Ti₂VTe₄ (titanium vanadium telluride) [P1̄]
functional: PBEsol+DMFT
largest lasting moment of a d shell in the paramagnet: 2.515 μB
largest instantaneous moment of a d shell: 2.856 μB

Be4HgTe5 [I-4m2]
functional: HSE06 hybrid DFT
remark: doubtful: it includes the strain energy of another functional's geometry
formation energy: -0.41 eV/atom